Computed values

crystal, case, theory, electron affinity [eV]
indium triiodide, 2D slab, BLYP, 4.47